Computed values

r2SCAN+rVV10 gives RbTlAg2Cl5 in P4/mmm an enthalpy of formation of -1.15 eV/atom.
r2SCAN gives BaAl2Ge2O8 feldspar an enthalpy of formation of -2.68 eV/atom.
r2SCAN+rVV10 gives monoclinic CsIBr6 in C2/m an enthalpy of formation of -0.53 eV/atom.
r2SCAN predicts that Fe3Ni in P4/mmm has an enthalpy of formation of -0.02 eV/atom.
r2SCAN predicts that hexagonal LaMgGa intermetallic in P-62m has an enthalpy of formation of -0.55 eV/atom.
r2SCAN predicts that orthorhombic Ta2VSn intermetallic in Ama2 has an enthalpy of formation of -0.07 eV/atom.
r2SCAN predicts that monoclinic potassium sodium tin fluoride K2NaSnF8 in P2/m has an enthalpy of formation of -2.68 eV/atom.
r2SCAN+U gives monoclinic strontium chromium uranium oxide Sr2CrUO6 in P21/c an enthalpy of formation of -3.22 eV/atom.